Relaxed structures from a DFT study of interstitial H near the interface of SiO2 on Si0.75Ge0.25(110) strained to Si

They can include metastable forms and reference structures, such as a clean host or a free molecule. Learned potentials proposed many of the starting structures, and made any amorphous part.

A periodic cell (Ge48H13O146Si256, charge +1), relaxed in HSE06:
463
Lattice="10.8886 11.5491 0 -10.8886 11.5491 0 -0.1192 0.8476 31.2664" pbc="T T T"
Si 1.509 4.097 0.557
Si -2.922 6.084 0.641
Si -9.393 11.872 0.643
Si 1.499 11.873 0.641
Si 1.514 15.648 0.56
Si -2.926 17.636 0.649
Si 2.86 6.041 0.685
Si 1.467 7.905 0.667
Si -8.16 9.885 0.727
Si 2.729 9.885 0.727
Si -2.956 13.72 0.663
Si 7.935 13.72 0.654
Si 2.865 17.593 0.683
Si 1.467 19.454 0.668
Si -2.824 9.944 0.813
Si 8.062 9.942 0.811
Si -7.992 13.755 0.796
Si 2.903 13.756 0.791
Si -4.177 8.04 0.852
Si 6.704 8.04 0.853
Si -4.26 11.776 0.873
Si 6.63 11.777 0.868
Si -4.205 15.692 0.857
Si 6.686 15.692 0.852
Si -0.001 0.307 2.517
Si -1.392 2.208 2.47
Si 0.016 4.127 2.462
Si -1.395 6.029 2.473
Si 0.002 11.857 2.517
Si -1.389 13.758 2.473
Si 0.018 15.678 2.463
Si -1.395 17.578 2.475
Ge 0.013 7.956 2.581
Si -1.349 9.931 2.621
Ge 0.014 19.505 2.581
Si -1.351 21.478 2.62
Si 4.025 6.05 2.719
Si -6.9 9.908 2.711
Si 3.988 9.91 2.711
Si 4.028 17.6 2.717
Ge -5.495 7.998 2.804
Ge 5.39 7.998 2.806
Si -5.546 11.8 2.798
Si 5.346 11.801 2.796
Si -6.841 13.733 2.803
Si 4.051 13.733 2.8
Ge -5.488 15.678 2.828
Ge 5.404 15.678 2.825
Si 1.283 4.166 4.491
Si -2.687 6.049 4.498
Si -9.656 11.821 4.548
Si 1.234 11.823 4.548
Si -2.73 13.748 4.47
Si 8.159 13.748 4.47
Si 1.284 15.716 4.491
Si -2.689 17.597 4.499
Si 2.665 6.051 4.607
Si 1.298 7.947 4.618
Ge -8.247 9.906 4.648
Ge -2.704 9.91 4.603
Ge 2.642 9.907 4.649
Ge 8.184 9.909 4.602
Si -4.103 11.843 4.623
Si 6.786 11.843 4.623
Ge 2.608 13.753 4.65
Si 2.667 17.601 4.605
Si 1.299 19.495 4.617
Si -4.062 7.949 4.678
Si 6.825 7.949 4.679
Ge -8.283 13.752 4.652
Si -4.029 15.684 4.67
Si 6.86 15.684 4.669
Si -0.041 0.245 6.511
Ge -1.423 2.171 6.48
Ge -0.023 4.154 6.495
Si 4.081 6.046 6.502
Si -1.392 6.093 6.464
Si -0.041 11.795 6.511
Ge -1.424 13.72 6.479
Ge -0.023 15.703 6.493
Si -1.392 17.642 6.463
Si 4.082 17.596 6.501
Si -5.455 7.975 6.572
Si -0.029 7.983 6.553
Si 5.432 7.975 6.573
Si -6.804 9.902 6.567
Si -1.377 9.892 6.581
Si 4.085 9.903 6.568
Si -5.43 11.809 6.562
Si 5.459 11.81 6.562
Ge -6.813 13.759 6.592
Ge 4.077 13.761 6.591
Si -5.421 15.697 6.558
Si 5.469 15.699 6.557
Si -0.028 19.531 6.551
Si -1.377 21.439 6.579
Ge -2.767 6.067 8.419
Ge -2.769 17.615 8.415
Si 1.334 4.11 8.478
Ge 2.713 6.056 8.468
Si -4.142 8.012 8.522
Si 1.337 8.003 8.474
Si 6.747 8.011 8.524
Si -8.15 9.876 8.498
Si -2.744 9.901 8.493
Si 2.738 9.877 8.5
Si 8.144 9.9 8.492
Ge -9.543 11.818 8.468
Si -4.097 11.818 8.487
Ge 1.346 11.82 8.468
Si 6.794 11.818 8.486
Si -2.765 13.741 8.463
Si 8.125 13.742 8.465
Si -8.189 13.773 8.53
Si 2.701 13.774 8.529
Si -4.115 15.653 8.489
Si 1.334 15.66 8.476
Si 6.775 15.654 8.49
Ge 2.716 17.604 8.467
Si 1.337 19.55 8.472
Si -1.399 2.19 10.386
Si -0.012 4.088 10.404
Ge -1.342 6.066 10.391
Si 4.077 6.092 10.421
Si 0.018 8.026 10.427
Si -1.377 9.904 10.407
Ge -5.486 11.814 10.437
Si -0.036 11.822 10.431
Ge 5.405 11.817 10.438
Si -1.4 13.739 10.382
Si -0.013 15.635 10.4
Ge -5.478 15.677 10.449
Ge -1.343 17.616 10.384
Si 4.079 17.639 10.421
Si 0.018 19.574 10.424
Si -1.377 21.452 10.404
Si -0.037 23.371 10.431
Si -5.459 7.989 10.474
Si 5.428 7.991 10.477
Si -6.855 9.862 10.464
Si 4.035 9.865 10.466
Si -6.879 13.752 10.46
Si 4.013 13.753 10.458
Ge 5.416 15.677 10.453
Si 1.32 4.103 12.342
Ge 2.674 6.07 12.341
Si -9.541 11.805 12.345
Si 1.345 11.808 12.349
Si -2.766 13.746 12.299
Si 8.134 13.748 12.311
Si 1.325 15.649 12.334
Ge 2.677 17.617 12.34
Ge -2.753 6.058 12.375
Si -4.147 7.995 12.429
Si 1.309 8.027 12.402
Si 6.744 7.998 12.433
Si -8.18 9.902 12.409
Ge -2.728 9.901 12.378
Si 2.709 9.904 12.411
Ge 8.161 9.905 12.378
Si -4.116 11.837 12.393
Si 6.777 11.842 12.394
Si -8.212 13.737 12.384
Si 2.68 13.736 12.382
Si -4.111 15.647 12.398
Si 6.783 15.647 12.405
Ge -2.756 17.605 12.366
Si 1.31 19.574 12.394
Ge -1.357 2.221 14.234
Ge -1.38 13.78 14.224
Si 0.015 4.16 14.287
Si -1.357 6.066 14.298
Ge 4.101 6.06 14.32
Si -0.028 7.981 14.344
Si -5.473 11.823 14.311
Ge -0.009 11.794 14.32
Si 5.42 11.839 14.315
Si -6.836 13.716 14.289
Si 4.054 13.729 14.29
Si -5.468 15.614 14.313
Si 5.426 15.626 14.319
Si 0.022 15.697 14.277
Si -1.334 17.607 14.266
Ge 4.098 17.618 14.32
Si -0.019 19.531 14.342
Ge 0.027 23.335 14.336
Si -5.464 8.035 14.386
Si 5.42 8.031 14.394
Si -6.859 9.919 14.379
Si -1.408 9.862 14.369
Si 4.038 9.933 14.382
Si -1.39 21.417 14.355
Si 1.457 4.098 16.149
Si 1.454 15.661 16.146
Ge -2.808 6.063 16.187
Si -2.823 9.9 16.246
Si -4.136 11.82 16.238
Si 6.785 11.839 16.225
Si -8.108 13.718 16.246
Ge -2.693 13.738 16.245
Si 2.773 13.73 16.242
Si -4.152 15.626 16.242
Si 6.749 15.644 16.246
Ge -2.763 17.558 16.161
Si 2.728 6.038 16.254
Si 6.789 8.001 16.327
Si 8.116 9.928 16.255
Si 2.615 9.954 16.302
Si -9.529 11.85 16.325
Si 1.303 11.897 16.318
Ge 8.225 13.76 16.259
Si 2.732 17.591 16.258
Si -4.209 8.015 16.385
Ge 1.28 7.959 16.375
Si -8.175 9.925 16.367
Ge 1.305 19.524 16.355
Si -1.375 5.938 18.049
Si -1.36 17.485 18.046
Si 0.197 4.206 18.071
Si 0.197 15.744 18.071
Si -1.208 2.333 18.179
Si 4.022 5.864 18.192
Si -1.502 9.972 18.157
Si -5.428 11.765 18.198
Si -0.091 11.835 18.244
Si 5.509 11.885 18.186
Si -6.779 13.677 18.198
Si 4.119 13.778 18.184
Si -1.242 13.897 18.155
Si -5.429 15.573 18.22
Si 5.462 15.686 18.214
Si 4.034 17.544 18.199
Si -0.225 19.523 18.245
Si -1.456 21.53 18.169
Si 5.532 7.61 18.322
Si -0.248 7.979 18.259
Si 3.806 10.321 18.293
Si -0.016 23.372 18.255
Si -5.604 7.944 18.372
Si -6.892 9.963 18.374
H 4.512 8.868 18.47
O -2.325 17.058 19.317
O -2.286 5.495 19.35
H -7.692 13.697 19.377
H 3.22 13.72 19.373
O -2.264 14.312 19.375
O 8.634 14.297 19.382
O 1.062 4.363 19.481
O 8.531 10.125 19.544
O -4.452 11.723 19.521
O 6.414 11.706 19.534
O 1.052 15.875 19.486
O 3.139 5.971 19.564
O -2.362 10.11 19.557
O -10.02 11.596 19.62
O -4.507 15.639 19.588
O 6.394 15.649 19.576
O 3.111 17.509 19.555
O -7.759 10.282 19.748
O 3.052 10.492 19.716
O 0.734 11.639 19.655
O 6.179 7.613 19.811
O -4.798 7.68 19.801
Si -2.92 4.122 19.933
Si -2.927 15.682 19.928
Si 1.929 5.346 20.436
Si 1.917 16.878 20.428
Si 0.298 7.945 20.529
Si -3.465 10.862 20.463
Si 7.429 10.856 20.46
Si 0.286 19.472 20.524
Si -9.11 10.655 20.577
Si 1.686 10.736 20.594
O 1.054 6.581 20.992
O 1.122 9.276 20.951
O 1.02 18.097 20.987
O 1.082 20.806 20.976
H -0.999 7.989 21.224
H -1.031 19.504 21.184
Si -4.777 8.193 21.331
Si 6.146 8.163 21.342
O -4.239 9.717 21.296
O 6.658 9.689 21.268
O -2.618 4.125 21.49
O -2.809 11.899 21.508
O 8.067 11.894 21.51
O -2.6 15.71 21.479
O 2.507 4.524 21.68
O 2.503 16.063 21.677
O -6.252 8.22 22.007
O 4.656 8.187 21.981
O -8.93 11.46 21.951
O 1.881 11.511 21.972
O -3.89 7.222 22.294
O -3.868 18.752 22.311
O -7.816 13.654 22.572
O 3.084 13.659 22.595
O -5.939 15.51 22.57
O 4.952 15.521 22.576
Si -7.533 15.232 22.742
Si 3.358 15.244 22.748
Si -2.167 4.598 22.946
Si -2.164 16.158 22.947
O -1.704 6.156 23.008
Si -3.177 12.378 23.009
Si 7.696 12.379 23.01
O -4.254 13.57 23.016
O 6.609 13.561 23.016
O -1.682 17.71 23.032
Si -8.815 12.527 23.157
Si 2.069 12.555 23.19
O -0.933 3.708 23.451
Si -2.78 7.275 23.492
O -0.944 15.256 23.461
Si -2.76 18.823 23.513
O 0.697 1.682 23.635
Si -6.432 8.344 23.613
Si 4.458 8.331 23.592
Si -4.802 14.964 23.601
Si 6.082 14.963 23.606
O -2.461 8.866 23.661
O 0.715 13.27 23.695
O -2.457 20.419 23.664
O -3.526 4.38 23.816
O -3.868 11.158 23.774
O 7.011 11.151 23.767
O -1.837 12.8 23.775
O 9.031 12.811 23.775
O -3.533 15.948 23.803
O 3.237 9.304 23.94
O -7.658 9.304 23.981
Si -0.685 2.283 24.183
O 4.102 6.872 24.208
O -5.049 8.913 24.245
O 5.841 8.902 24.222
Si -0.692 13.84 24.205
O 4.109 18.427 24.221
O 2.942 4.046 24.271
O 2.943 15.615 24.274
Si -3.649 9.712 24.411
Si 7.235 9.708 24.409
O -8.204 11.787 24.462
O 2.693 11.777 24.463
O 0.814 10.056 24.802
O 0.807 21.619 24.829
H 0.389 9.202 24.877
H 0.391 20.76 24.884
Si -8.487 10.275 24.976
Si 2.407 10.259 24.955
O -5.541 14.819 25.041
O 5.342 14.823 25.046
O -3.041 6.85 25.052
O -3.038 18.407 25.068
Si -6.985 15.347 25.561
Si 3.901 15.359 25.566
Si 3.617 6.701 25.75
O -0.776 2.534 25.787
O -0.797 14.086 25.805
Si 3.615 18.257 25.758
O 2.018 6.965 25.873
O 2.014 18.51 25.876
O -3.284 9.937 25.965
O 7.591 9.932 25.963
O -0.584 7.151 26.138
O -0.585 18.705 26.149
O -1.811 4.884 26.34
O 4.016 5.236 26.299
Si -2.066 6.478 26.295
O 4.018 16.793 26.311
Si -2.065 18.033 26.312
O -1.818 16.439 26.357
O -8.004 10.029 26.505
O 2.889 9.999 26.482
H -4.207 12.269 26.477
H 6.674 12.266 26.477
O -7.619 14.24 26.528
O 3.26 14.249 26.527
O 4.397 7.841 26.572
O -6.507 7.853 26.584
Si -1.418 3.444 26.962
Si 0.816 7.042 26.95
Si -4.106 10.904 26.991
Si 6.776 10.902 26.991
Si -1.43 14.999 26.98
Si 0.818 18.591 26.956
O -5.563 10.281 27.188
O 5.319 10.277 27.191
Si -6.799 9.281 27.286
Si 4.092 9.265 27.277
O -2.743 7.039 27.644
O 8.142 14.361 27.647
O -2.758 14.363 27.659
O -2.743 18.597 27.658
O -9.495 12.863 27.819
O 1.393 12.863 27.818
O 0.893 5.777 27.92
O 1.008 8.321 27.9
O 0.888 17.324 27.923
O 1.016 19.869 27.907
Si -8.223 13.841 27.959
Si 2.662 13.844 27.959
O -0.391 3.598 28.203
O -0.4 15.149 28.219
O -3.388 10.9 28.435
O 7.501 10.896 28.432
O -1.003 12.041 28.574
O 9.885 12.039 28.573
O 2.189 3.643 28.718
O -1.196 9.446 28.737
O 2.184 15.191 28.723
O -1.193 20.993 28.733
Si 0.807 4.469 28.834
O -7.014 8.893 28.845
O 3.869 8.877 28.835
O 3.763 13.061 28.848
Si 0.802 16.018 28.841
O -3.497 4.964 28.943
O -7.126 13.058 28.854
Si -3.455 6.56 29.006
Si -10.332 12.131 28.986
Si 0.557 12.131 28.984
Si -3.428 14.921 29.025
Si 7.468 14.918 29.013
O -3.493 16.517 28.955
Si -3.455 18.112 29.017
O -4.96 7.152 29.093
Si 0.366 9.196 29.077
O 1.127 10.623 29.147
Si -1.946 10.831 29.106
Si 8.943 10.828 29.103
O -4.95 14.417 29.114
O 5.947 14.407 29.104
O -4.963 18.698 29.098
Si 0.368 20.745 29.08
O 1.126 22.173 29.152
Si -6.116 7.996 29.855
Si 4.767 7.991 29.856
Si -6.082 13.634 29.941
Si 4.811 13.633 29.934
O -2.57 6.991 30.306
O -2.576 14.479 30.341
O 8.318 14.481 30.332
O -2.572 18.547 30.315
O 0.562 4.854 30.384
O -10.212 12.882 30.416
O 0.679 12.881 30.415
O 0.561 16.408 30.39
O 0.492 8.526 30.538
O 0.489 20.075 30.541
O 3.778 6.992 30.661
O -2.047 10.924 30.708
O 8.839 10.918 30.705
O 3.783 18.544 30.659
O -5.368 12.476 30.809
O 5.519 12.474 30.805
O -5.372 9.002 30.873
O 5.509 9 30.873
H -7.327 10.754 30.862
H 3.562 10.753 30.862
O -6.898 14.609 30.936
O 3.996 14.611 30.93
H -5.301 16.579 31.01
H 5.588 16.581 31.006

A periodic cell (Ge48H13O146Si256, net moment 1 μB), relaxed in HSE06:
463
Lattice="10.8886 11.5491 0 -10.8886 11.5491 0 -0.1192 0.8476 31.2664" pbc="T T T"
Si 1.499 4.096 0.545
Si -2.925 6.084 0.636
Si -9.39 11.874 0.647
Si 1.497 11.874 0.64
Si 1.511 15.65 0.561
Si 2.856 6.039 0.682
Si 1.465 7.905 0.655
Si -8.159 9.886 0.732
Si 2.727 9.884 0.724
Si -2.956 13.722 0.668
Si 7.934 13.719 0.656
Si -2.924 17.638 0.653
Si 2.861 17.594 0.687
Si 1.466 19.457 0.672
Si -4.18 8.04 0.85
Si -2.827 9.946 0.811
Si 8.063 9.945 0.812
Si -7.995 13.76 0.799
Si 2.9 13.756 0.791
Si 6.706 8.042 0.859
Si -4.263 11.779 0.874
Si 6.627 11.776 0.87
Si -4.204 15.694 0.861
Si 6.684 15.691 0.851
Si -0.001 0.307 2.519
Si -1.393 2.208 2.472
Si 0.014 4.128 2.458
Si -1.398 6.029 2.469
Si 0 11.856 2.517
Si -1.39 13.758 2.476
Si 0.018 15.677 2.466
Si -1.394 17.578 2.478
Ge 0.013 7.955 2.572
Si -1.352 9.93 2.62
Ge 0.013 19.506 2.585
Si -1.352 21.479 2.621
Si 4.02 6.05 2.718
Si -6.899 9.908 2.714
Si 3.986 9.909 2.71
Si 4.028 17.6 2.72
Ge -5.494 7.998 2.804
Ge 5.387 7.998 2.809
Si -5.547 11.802 2.8
Si 5.343 11.8 2.796
Si -6.842 13.736 2.805
Si 4.048 13.734 2.8
Ge -5.488 15.68 2.83
Ge 5.404 15.677 2.824
Si 1.28 4.166 4.489
Si -2.688 6.048 4.497
Si -9.655 11.821 4.55
Si 1.233 11.821 4.548
Si -2.73 13.748 4.474
Si 8.158 13.746 4.472
Si 1.284 15.715 4.494
Si -2.688 17.597 4.502
Si 2.664 6.051 4.608
Si 1.296 7.946 4.612
Ge -2.704 9.909 4.603
Ge 2.641 9.905 4.648
Ge 8.183 9.908 4.604
Si -4.104 11.843 4.624
Si 6.784 11.842 4.623
Si 2.668 17.6 4.608
Si 1.3 19.495 4.621
Si -4.062 7.948 4.678
Si 6.824 7.947 4.681
Ge -8.246 9.906 4.651
Ge -8.283 13.753 4.655
Ge 2.608 13.752 4.652
Si -4.03 15.684 4.672
Si 6.86 15.683 4.669
Si -0.04 0.243 6.513
Ge -1.424 2.169 6.482
Ge -0.023 4.153 6.495
Si 4.08 6.045 6.504
Si -1.393 6.092 6.464
Si -0.029 7.982 6.548
Si -0.04 11.793 6.512
Ge -1.424 13.719 6.483
Ge -0.022 15.702 6.497
Si -1.392 17.641 6.467
Si 4.083 17.594 6.504
Si -5.454 7.973 6.573
Si 5.433 7.973 6.576
Si -6.802 9.901 6.57
Si -1.378 9.89 6.581
Si 4.085 9.9 6.568
Si -5.429 11.809 6.564
Si 5.459 11.808 6.563
Ge -6.812 13.759 6.594
Ge 4.077 13.758 6.592
Si -5.42 15.697 6.56
Si 5.47 15.696 6.558
Si -0.027 19.53 6.554
Si -1.377 21.438 6.581
Ge -2.767 6.064 8.42
Ge -2.766 17.614 8.421
Si 1.335 4.109 8.479
Ge 2.716 6.054 8.472
Si -4.141 8.009 8.524
Si 1.337 8 8.469
Si 6.747 8.009 8.528
Si -8.149 9.875 8.501
Si -2.744 9.899 8.495
Si 2.739 9.874 8.5
Si 8.145 9.898 8.494
Ge -9.542 11.817 8.47
Si -4.096 11.817 8.49
Ge 1.346 11.816 8.47
Si 6.793 11.815 8.489
Si -2.764 13.74 8.468
Si 8.125 13.739 8.469
Si -8.188 13.773 8.532
Si 2.701 13.77 8.53
Si -4.114 15.653 8.493
Si 1.336 15.657 8.479
Si 6.775 15.651 8.491
Ge 2.717 17.601 8.471
Si 1.339 19.549 8.475
Si -1.396 2.188 10.389
Si -0.009 4.085 10.406
Ge -1.342 6.063 10.392
Si 4.077 6.088 10.428
Si 0.019 8.023 10.42
Si -1.376 9.901 10.407
Ge -5.486 11.815 10.441
Si -0.035 11.819 10.434
Ge 5.405 11.811 10.44
Si -1.398 13.737 10.389
Si -0.01 15.633 10.405
Ge -1.34 17.613 10.392
Si 4.08 17.635 10.425
Si 0.022 19.572 10.427
Si -1.373 21.45 10.405
Si -0.034 23.369 10.434
Si -5.459 7.987 10.476
Si 5.431 7.986 10.482
Si -6.852 9.861 10.467
Si 4.035 9.859 10.466
Si 4.01 13.747 10.46
Si -6.878 13.753 10.463
Ge -5.472 15.675 10.455
Ge 5.415 15.67 10.453
Si 1.319 4.1 12.349
Si -9.537 11.806 12.348
Si 1.348 11.8 12.349
Si -2.757 13.743 12.312
Si 8.137 13.742 12.314
Si 1.325 15.647 12.342
Ge 2.681 17.613 12.347
Ge -2.758 6.05 12.374
Ge 2.678 6.066 12.352
Si -4.144 7.992 12.43
Si 1.308 8.02 12.391
Si 6.746 7.994 12.437
Si -8.176 9.9 12.412
Ge -2.73 9.901 12.379
Si 2.71 9.896 12.413
Ge 8.167 9.899 12.378
Si -4.114 11.838 12.395
Si 6.783 11.837 12.393
Si -8.208 13.737 12.389
Si 2.68 13.731 12.386
Si -4.105 15.645 12.405
Si 6.782 15.639 12.403
Ge -2.75 17.605 12.377
Si 1.315 19.57 12.398
Ge -1.365 2.209 14.248
Ge -1.361 13.761 14.236
Si 0.01 4.152 14.296
Si -1.364 6.055 14.295
Ge 4.104 6.071 14.332
Si -0.038 7.97 14.324
Si -5.467 11.826 14.316
Ge 0.015 11.773 14.333
Si 5.425 11.825 14.308
Si -6.829 13.722 14.293
Si 4.06 13.717 14.291
Si -5.462 15.623 14.318
Si 5.426 15.617 14.319
Si 0.015 15.699 14.283
Si -1.344 17.611 14.291
Ge 4.106 17.615 14.327
Si -0.015 19.526 14.343
Ge 0.03 23.33 14.337
Si -5.457 8.035 14.39
Si 5.435 8.037 14.401
Si -6.851 9.92 14.381
Si -1.406 9.857 14.364
Si 4.04 9.925 14.379
Si -1.384 21.413 14.355
Si 1.468 4.112 16.148
Si 1.461 15.652 16.139
Ge -2.809 6.051 16.191
Si 8.104 9.904 16.237
Si -4.126 11.82 16.242
Si 6.752 11.796 16.243
Si -8.104 13.727 16.25
Si 2.77 13.718 16.237
Si -4.128 15.631 16.236
Si 6.744 15.625 16.25
Ge -2.791 17.596 16.178
Si 2.73 6.058 16.268
Ge 1.287 7.986 16.326
Si -2.805 9.903 16.254
Si 2.705 9.941 16.347
Si -9.52 11.854 16.324
Si 1.347 11.854 16.321
Ge -2.677 13.735 16.255
Ge 8.202 13.729 16.273
Si 2.735 17.583 16.263
Si -4.195 8.015 16.387
Si 6.73 8.017 16.383
Si -8.171 9.926 16.366
Ge 1.312 19.523 16.357
Si -1.359 17.489 18.04
Si 0.202 4.212 18.066
Si -1.369 5.945 18.051
Si 0.2 15.748 18.06
Si -1.202 2.332 18.172
Si 4.079 5.976 18.182
Si -0.222 7.987 18.239
Si -1.474 9.98 18.166
Si 5.379 11.719 18.16
Si -5.43 11.787 18.198
Si -6.758 13.725 18.19
Si 4.085 13.687 18.192
Si -1.214 13.884 18.164
Si -5.415 15.641 18.198
Si 5.449 15.61 18.213
Si 4.047 17.506 18.2
Si -0.228 19.531 18.24
Si -1.471 21.535 18.154
Si -0.017 23.368 18.248
Si -0.031 11.826 18.253
Si -5.603 7.929 18.364
Si 5.361 7.927 18.366
Si -6.884 9.966 18.37
Si 3.633 9.612 18.533
H 2.609 8.526 18.805
O -2.296 5.492 19.341
O -2.276 17.052 19.341
H -7.673 13.73 19.368
H 3.169 13.703 19.366
O -2.236 14.306 19.386
O 8.654 14.294 19.388
O 1.062 4.37 19.476
O 8.517 10.146 19.528
O 6.29 11.563 19.507
O -4.451 11.734 19.521
O 1.054 15.885 19.478
O 3.204 5.902 19.568
O -2.357 10.119 19.555
O -10.021 11.592 19.615
O 0.846 11.631 19.63
O -4.482 15.647 19.564
O 6.395 15.612 19.567
O 3.13 17.497 19.562
O -7.756 10.281 19.745
O -4.801 7.68 19.8
O 6.147 7.655 19.805
O 3.242 10.592 19.844
Si -2.919 4.115 19.923
Si -2.91 15.679 19.923
Si 1.961 5.341 20.417
Si 7.385 10.831 20.442
Si 1.919 16.88 20.423
Si 0.372 7.973 20.498
Si -3.462 10.869 20.454
Si 0.289 19.477 20.516
Si -9.108 10.655 20.57
Si 1.803 10.759 20.603
O 1.2 9.299 20.936
O 1.113 6.601 20.96
O 1.031 18.106 20.981
O 1.086 20.808 20.979
H -0.912 8.026 21.225
H -1.026 19.505 21.181
Si -4.778 8.201 21.325
Si 6.139 8.158 21.338
O -4.24 9.724 21.289
O 6.712 9.666 21.329
O 7.985 11.94 21.447
O -2.628 4.131 21.484
O -2.803 11.898 21.509
O -2.611 15.695 21.484
O 2.492 4.513 21.684
O 2.488 16.062 21.681
O -8.929 11.464 21.946
O -6.254 8.23 22.005
O 4.654 8.21 21.993
O 1.852 11.519 22.015
O -3.894 7.234 22.294
O -3.893 18.734 22.323
O -7.807 13.651 22.581
O 3.092 13.67 22.618
O -5.939 15.511 22.569
O 4.944 15.547 22.582
Si -7.535 15.233 22.739
Si 3.352 15.259 22.753
Si -2.168 4.609 22.935
Si -2.17 16.159 22.943
O -1.707 6.168 22.998
Si -3.173 12.382 23.005
Si 7.674 12.396 22.968
O -4.25 13.573 23.015
O 6.581 13.571 23.025
O -1.69 17.71 23.03
Si -8.817 12.529 23.153
Si 2.076 12.57 23.214
O -0.928 3.727 23.443
Si -2.781 7.283 23.487
O -0.947 15.263 23.466
Si -2.775 18.819 23.509
O 0.696 1.689 23.628
Si 4.466 8.348 23.598
Si -6.433 8.351 23.61
Si -4.802 14.967 23.597
Si 6.076 14.982 23.607
O -2.459 8.876 23.66
O 7.03 11.161 23.749
O 9.03 12.83 23.698
O 0.722 13.285 23.725
O -2.455 20.411 23.662
O -3.524 4.388 23.811
O -3.862 11.166 23.778
O -1.828 12.799 23.77
O -3.533 15.948 23.809
O -7.663 9.305 23.983
O 3.249 9.33 23.95
Si -0.695 2.29 24.154
O 4.109 6.889 24.215
O -5.052 8.924 24.244
O 5.845 8.919 24.24
H 0.423 9.615 24.157
Si -0.695 13.851 24.21
O 4.111 18.434 24.222
O 2.945 4.051 24.269
O 2.937 15.633 24.281
Si -3.651 9.718 24.412
Si 7.246 9.72 24.395
O -8.216 11.787 24.463
O 2.69 11.786 24.49
H 0.396 20.744 24.839
O 0.801 21.61 24.835
O -3.055 6.856 25.043
O 0.845 9.906 24.964
Si -8.494 10.276 24.975
Si 2.422 10.263 24.983
O -5.54 14.815 25.038
O 5.34 14.847 25.051
O -3.044 18.406 25.07
Si -6.981 15.351 25.556
Si 3.897 15.374 25.569
Si 3.611 6.702 25.749
O -0.81 2.521 25.762
O -0.81 14.091 25.81
Si 3.613 18.268 25.758
O 2.013 6.942 25.862
O 7.611 9.955 25.949
O 2.011 18.523 25.874
O -3.293 9.94 25.968
O -0.605 7.122 26.137
O -0.588 18.708 26.15
O -1.856 4.87 26.326
O 4.028 5.239 26.295
Si -2.084 6.469 26.286
O 4.01 16.806 26.32
Si -2.069 18.039 26.311
O -1.823 16.445 26.366
O -8.008 10.035 26.506
O 2.909 10.039 26.51
H -4.211 12.274 26.479
H 6.647 12.266 26.47
O -7.615 14.243 26.525
O 3.259 14.26 26.529
O 4.375 7.842 26.587
O -6.507 7.863 26.583
Si -1.433 3.439 26.944
Si 0.804 7.058 26.924
Si -4.11 10.909 26.993
Si 6.784 10.904 26.984
Si -1.436 15.005 26.985
Si 0.815 18.596 26.955
O 5.345 10.249 27.208
O -5.569 10.291 27.198
Si -6.804 9.289 27.287
Si 4.095 9.268 27.292
O -2.766 7.032 27.635
O 8.143 14.348 27.654
O -2.763 14.368 27.667
O -2.744 18.605 27.66
O -9.491 12.869 27.818
O 1.39 12.871 27.816
O 0.889 5.805 27.923
O 1.006 8.335 27.878
O 0.891 17.326 27.918
O 1.014 19.869 27.912
Si 2.66 13.849 27.958
Si -8.223 13.853 27.955
O -0.388 3.61 28.169
O -0.403 15.154 28.222
O -3.39 10.905 28.437
O 7.513 10.917 28.422
O -1.006 12.045 28.573
O 9.895 12.048 28.577
O 2.186 3.657 28.704
O -1.199 9.448 28.737
O 2.182 15.193 28.727
O -1.19 21.002 28.735
Si 0.802 4.485 28.814
O -7.02 8.893 28.845
O 3.761 13.063 28.847
Si 0.801 16.023 28.841
O -3.498 4.958 28.947
O 3.867 8.884 28.851
O -7.128 13.07 28.855
Si -3.464 6.555 29.002
Si -10.323 12.136 28.986
Si 0.555 12.134 28.982
Si -3.429 14.928 29.032
Si 7.469 14.912 29.015
O -3.488 16.524 28.96
Si -3.454 18.12 29.019
O -4.971 7.143 29.095
Si 0.366 9.198 29.061
O 1.124 10.628 29.143
Si -1.947 10.834 29.104
Si 8.948 10.839 29.102
O -4.953 14.429 29.121
O 5.948 14.403 29.108
O -4.962 18.702 29.102
Si 0.369 20.75 29.082
O 1.132 22.176 29.151
Si -6.122 7.994 29.855
Si 4.768 7.993 29.863
Si -6.086 13.643 29.943
Si 4.809 13.632 29.935
O -2.578 6.992 30.3
O -2.577 14.483 30.346
O 8.32 14.477 30.335
O -2.57 18.554 30.318
O 0.554 4.849 30.373
O -10.203 12.885 30.416
O 0.678 12.883 30.413
O 0.561 16.416 30.39
O 0.498 8.525 30.522
O 0.488 20.082 30.544
O 3.783 6.988 30.665
O -2.049 10.928 30.707
O 8.837 10.925 30.704
O 3.776 18.546 30.661
O -5.373 12.483 30.81
O 5.515 12.472 30.807
O -5.374 9 30.87
O 5.51 9.001 30.88
H -7.328 10.754 30.864
H 3.56 10.757 30.859
O -6.903 14.618 30.938
O 3.994 14.61 30.93
H -5.298 16.581 31.012
H 5.586 16.577 31.005
